* C4H4Cl2 (P-1, #2), under an applied pressure of 6 GPa: rVV10 hole effective mass mh* harmonically averaged over directions 1.511 mₑ
* C3Si (Pmma, #51): hybrid DFT (HSE06) longest C bond length in the first coordination shell 1.823 Å